| formula | symmetry | system | theory | theoretical bandgap energy [eV] | measured |
|---|---|---|---|---|---|
| Sc6RuTe2 | No. 189 | -1.5% strain applied along the [1-100] axis | MS-PBEl | 0.00 | - |
| CsLuCl2Br2 | No. 160 | at 1.5 GPa | r2SCAN | 4.82 | - |
| YScSi | I4/mmm | - | PBEsol+SOC | 0.00 | - |
| Ba3Ti2O7 | No. 44 | - | HSE06 | 3.61 | - |
| PdNiSi | No. 129 | lattice fixed to that of PdNiGe | r2SCAN | 0.00 | - |
| YAgSe2 | R-3m | on the lattice of ScAgSe2 | PBEsol | 0.85 | - |
| C54 TiSi2 | Fddd | - | PBEsol | 0.00 | band gap 0 eV (face-centred orthorhombic, a metal, no gap) |
| LiAg3Cd2Ge2S4Se4 | No. 5 | - | HSE06 | 1.38 | - |